First-principles data

Within r2SCAN, Ba3LaTa2O9 in P-3m1 is found to have a lattice constant a of 5.975 Å and a lattice constant c of 7.538 Å. MgCd4ZnTe6 in P3m1 was studied in r2SCAN, where its lattice constant a equals 4.564 Å and its lattice constant c equals 22.55 Å. Within r2SCAN, CsBiN in C2/m is found to have a lattice constant a of 9.465 Å, a lattice constant b of 5.489 Å and a lattice constant c of 9.152 Å. Within r2SCAN, an Au_Co center (site 1 of 2) in RuCo2CuAl4 in P4/mmm (on 1 of 8 sublattice sites) is found to have a lattice constant a of 4.155 Å, a lattice constant c of 5.786 Å, a mean distance from the doped site to its 8 nearest neighbours of 2.624 Å and a change in volume per atom of 2.334 %. Within r2SCAN, a two-dimensional (2D) nanosheet of Hf2SSe3 is found to have a lattice constant a of 3.745 Å, a lattice constant b of 12.95 Å and a height between the outermost atoms of 3.263 Å. Sr3NbAl2O9 in P-3m1 was studied in r2SCAN, where its lattice constant a equals 5.456 Å and its lattice constant c equals 6.716 Å. Within r2SCAN, LuMoO4 in C2/c is found to have a lattice constant a of 6.884 Å, a lattice constant b of 10.85 Å and a lattice constant c of 5.022 Å. Fe substituting for Ru in Ta6VRu in I4/mmm (1 in 4) was studied in r2SCAN, where its lattice constant a equals 4.525 Å, its lattice constant c equals 13.05 Å, its mean distance from the doped site to its 8 nearest neighbours equals 2.718 Å and its change in volume per atom equals -0.549 %. Cu2CdSnTe4 in I-42m was studied in HSE06 (remark: doubtful: the k-mesh, or the interpolation on it, may be too coarse), where its lattice constant a equals 6.310 Å and its lattice constant c equals 12.29 Å. When Cu2CdSnTe4 (I-42m) is measured, a = 6.198, c = 12.256 Å (tetragonal). A Se_Mg center in wurtzite magnesium telluride (on 1 of 18 sublattice sites) was studied in HSE06, where its lattice constant a equals 4.561 Å, its lattice constant c equals 7.567 Å, its mean distance from the doped site to its 4 nearest neighbours equals 3.014 Å and its change in volume per atom equals 0.946 %. NbMo2Ir in Ama2 was studied in r2SCAN, where its lattice constant a equals 5.020 Å, its lattice constant b equals 7.139 Å, its lattice constant c equals 7.089 Å, its density equals 12.47 g/cm³, its mean distance to the nearest neighbour equals 2.579 Å and its mean distance from Ir to its 12 nearest neighbours equals 2.811 Å. A Sb_Te center (site 5 of 6) in Cd5ZnTe6 in Pm (on 1 of 12 sublattice sites) was studied in r2SCAN, where its lattice constant a equals 7.913 Å, its lattice constant b equals 4.571 Å, its lattice constant c equals 11.27 Å, its mean distance from the doped site to its 4 nearest neighbours equals 2.710 Å and its change in volume per atom equals -0.334 %. CdCr2SnO6 in R3 was studied in r2SCAN, where its lattice constant a equals 5.267 Å and its lattice constant c equals 13.87 Å. Within r2SCAN, Ga4Al2P3As3 in Pm is found to have a lattice constant a of 6.811 Å, a lattice constant b of 3.937 Å and a lattice constant c of 9.630 Å. Mo4GaTe4S4 in I-4m2 was studied in PBEsol, where its lattice constant a equals 7.439 Å and its lattice constant c equals 10.52 Å. Within r2SCAN, ScAg5 in Amm2 is found to have a lattice constant a of 4.845 Å, a lattice constant b of 8.757 Å, a lattice constant c of 5.058 Å, a density of 9.041 g/cm³, a mean distance to the nearest neighbour of 2.912 Å and a mean distance from Sc to its 12 nearest neighbours of 2.940 Å. TaPt2S3Se3 in Cm was studied in r²SCAN+D3(BJ), where its lattice constant a equals 12.91 Å, its lattice constant b equals 3.555 Å, its lattice constant c equals 8.380 Å, its density equals 8.103 g/cm³, its mean distance to the nearest neighbour equals 2.425 Å and its β of the conventional cell equals 105.6 °. Within r2SCAN, a W_In center (site 1 of 2) in bixbyite indium oxide in Ia-3 (on 1 of 16 sublattice sites) is found to have a lattice constant a of 10.17 Å and a change in volume per atom of 0.322 %. Within rVV10, a Te_Br center in PtCl2Br2 in P-1 (on 1 of 14 sublattice sites) is found to have a lattice constant a of 3.798 Å, a lattice constant b of 5.657 Å, a lattice constant c of 5.810 Å, a mean distance from the doped site to its 2 nearest neighbours of 2.667 Å and a change in volume per atom of 0.910 %. Within r2SCAN, Ni2H in P-3m1 is found to have a lattice constant a of 2.517 Å, a lattice constant c of 4.189 Å, a density of 8.555 g/cm³, a mean distance to the nearest neighbour of 1.815 Å and a shortest distance between two atoms of 1.815 Å. lead diselenide in Pnnm was studied in PBEsol, where its lattice constant a equals 5.666 Å, its lattice constant b equals 7.336 Å and its lattice constant c equals 4.458 Å. Within HSE06, Rh substituting for In in InS in Pnnm (1 in 16) is found to have a lattice constant a of 4.427 Å, a lattice constant b of 10.81 Å, a lattice constant c of 4.013 Å, a mean distance from the doped site to its 4 nearest neighbours of 2.396 Å and a change in volume per atom of -6.008 %. Within r2SCAN, FrCu3S2 in P-3m1 is found to have a lattice constant a of 5.347 Å and a lattice constant c of 6.867 Å. Within r2SCAN, a Cd_Zn center in Pt2PdZn4 in I4/mmm (on 1 of 16 sublattice sites) is found to have a lattice constant a of 6.205 Å, a lattice constant c of 5.701 Å, a mean distance from the doped site to its 12 nearest neighbours of 2.872 Å and a change in volume per atom of 1.492 %. Within r2SCAN, a P_N center in La4N2Se3 in C2/c (on 1 of 8 sublattice sites) is found to have a lattice constant a of 13.38 Å, a lattice constant b of 10.44 Å, a lattice constant c of 6.789 Å, a mean distance from the doped site to its 4 nearest neighbours of 2.723 Å and a change in volume per atom of 3.001 %. Al3BN2P2 in P3m1 was studied in r2SCAN, where its lattice constant a equals 3.299 Å and its lattice constant c equals 11.14 Å. Within PBEsol, Sr3Zn3Ga in P-1 is found to have a lattice constant a of 4.598 Å, a lattice constant b of 6.026 Å, a lattice constant c of 14.80 Å, a density of 4.688 g/cm³, a mean distance to the nearest neighbour of 2.849 Å and a shortest distance between two atoms of 2.583 Å. A Sb_Se center in AlSeAt in C2/m (on 1 of 12 sublattice sites) was studied in r²SCAN+D3(BJ), where its lattice constant a equals 15.39 Å, its lattice constant b equals 3.916 Å, its lattice constant c equals 7.325 Å, its mean distance from the doped site to its 3 nearest neighbours equals 2.623 Å and its change in volume per atom equals 0.738 %. Within r2SCAN, LuCo2Ge2 in I4/mmm is found to have a lattice constant a of 3.878 Å, a lattice constant c of 9.989 Å, a density of 9.686 g/cm³, a mean distance to the nearest neighbour of 2.444 Å and a shortest distance between two atoms of 2.301 Å. A Mg_V center in V2GaC MAX phase (on 1 of 16 sublattice sites) was studied in r2SCAN, where its lattice constant a equals 2.923 Å, its lattice constant c equals 12.89 Å, its mean distance from the doped site to its 3 nearest neighbours equals 2.161 Å and its change in volume per atom equals 1.327 %. An Al_Cd center (next to 4 Te) in Cd4STe3 in Pmm2 (on 1 of 16 sublattice sites) was studied in r2SCAN, where its lattice constant a equals 4.529 Å, its lattice constant b equals 9.025 Å, its lattice constant c equals 6.349 Å, its mean distance from the doped site to its 4 nearest neighbours equals 2.651 Å and its change in volume per atom equals -0.172 %. Sn2Se3Te in Pm was studied in HSE06+D3, where its lattice constant a equals 6.455 Å, its lattice constant b equals 3.893 Å, its lattice constant c equals 6.718 Å, its density equals 5.921 g/cm³, its mean distance to the nearest neighbour equals 2.736 Å and its β of the conventional cell equals 90.07 °.